Calculated properties

Pt substituting for Ag (next to 5 Ag and 7 Au) in Au7Ag5 (C2/m) (1 in 15) was studied in MACE-MPA-0 (machine-learned potential), where its substitution energy equals 0.17 eV. Within DFT-r2SCAN, the Co_Al[0] defect in Al₄CoNi₂Ti (No. 123) (32-atom host supercell) is found to have an average outward relaxation of the first-neighbor shell around the defect of -0.050 Å and a maximum host-atom displacement Δr_max of 0.356 Å. Within DFT-r2SCAN, the V_Ag[0] defect in AgBaBi (No. 187) (24-atom host supercell) is found to have an average outward relaxation of the first-neighbor shell around the defect of -0.086 Å and a maximum host-atom displacement Δr_max of 0.086 Å. Within DFT-PBEsol, the (010) Ba₂GeO₂S₂ surface (No. 11) (15.3 Å thick film) is found to have a valence band maximum below the vacuum level of 5.69 eV. Within DFT-PBEsol, the Cu_Rh defect in ytterbium rhodium silicide (YbRh₂Si₂) (No. 139) (substituted fraction x = 1/10) is found to have a substitution energy of 1.86 eV. The V_Mg[0] defect in CdMg₂Se₅Zn₂ (No. 119) (30-atom simulation cell, with respect to the elemental phases) was studied in DFT (LDA) (remark: doubtful: it includes the strain energy of another functional's geometry), where its formation energy E_f equals 5.08 eV. Within DFT-PBEsol, Ge₄Hf₂Mn₃ (No. 69) is found to have a net magnetization of 0.54 μB/atom. Within rVV10, the Zn_Ni defect in CdI2-type nickel dioxide (16.7% Zn-doped) is found to have a M_tot per cell of 2 μB and a max. atomic spin moment ms of 0.233 μB. Within DFT-r2SCAN, the (110) As₂In₃Sb surface (No. 36) (8.6 Å thick film) is found to have a valence band maximum below the vacuum level of 5.17 eV. Within PET-OMat-S (machine-learned potential), the Ni_Sc[0] defect (next to 12 Ni and 4 Sc) in InNi₈Sc₃ (No. 160) (36-atom simulation cell, with respect to the elemental phases) is found to have a formation energy E_f of 1.25 eV. BaCuSn (No. 12) was studied in DFT-r2SCAN, where its density of states N(E) averaged over approximately EF ± 0.2 eV equals 0.577 states/eV per atom. Within r2SCAN+rVV10, the (0001) Co₃Fe₄ surface (No. 166) (17.0 Å thick film) (remark: doubtful) is found to have a density of states N(E) averaged over approximately EF ± 0.2 eV of 0.359 states/eV per atom and a DOS spin polarization near EF of -36.96 %. Se₂TeZn₃ (No. 9) was studied in r2SCAN+D4, where its E_f equals -0.73 eV per atom. The As_P[0] defect (site 1 of 2) in Al₃As₂BP₂ (No. 160) (32-atom simulation cell, with respect to the elemental phases) was studied in DFT-HSE06 (remark: doubtful: it includes the strain energy of another functional's geometry), where its formation energy E_f equals 0.36 eV. Within DFT-r2SCAN, a (010) surface slab of Al₂GaN₃ (≈14-Å-thick layer, film plane {110} in the underlying cubic frame) is found to have a valence band maximum below the vacuum level of 6.01 eV. Within r2SCAN+rVV10, the (100) MoNiRu₂ surface (No. 44) (5.4 Å thick film) is found to have a work function Φ of 4.52 eV. Within DFT-PBEsol, NaSrLaF6 (P3) is found to have a cell length a of 6.179 Å and a unit cell dimension c of 3.806 Å. The Ag_Mg defect (site 2 of 3) in Mg₇Sb (No. 187) (substituted fraction x = 1/42) was studied in rSCAN (remark: doubtful: it includes the strain energy of another functional's geometry), where its substitution energy equals -0.26 eV. Within DFT (LDA), CrS₄Sb₃Se₄ (No. 12) is found to have a net magnetization of 0.14 μB/atom. Within DFT-r2SCAN, the W_Mo defect in MoNb₇ (No. 139) (substituted fraction x = 1/4) is found to have a density of states N(E) averaged over approximately EF ± 0.4 eV of 1.241 states/eV per atom. Within DFT-HSE06, Ti substituting for Pd (site 1 of 2) in D022 TaPd3 (I4/mmm) (1 in 27) is found to have a substitution energy of 0.92 eV. A (112̄0) surface slab of palladium(II) selenide (PdSe) (t ≈ 11 Å, outermost Se atoms replaced with Te) was studied in optB88-vdW, where its density of states N(E) averaged over approximately EF ± 0.2 eV equals 0.458 states/eV per atom. Within PBEsol+DMFT, Ge₂HfNi₂ (No. 139) is found to have a maximum long-time d-shell magnetic moment in the paramagnetic phase of 0.063 μB and a maximum instantaneous local moment of a d shell of 0.968 μB. The Sc_Ta defect in rock-salt tantalum carbide (substituted fraction x = 1/27) was studied in DFT (LDA), where its substitution energy equals -1.04 eV.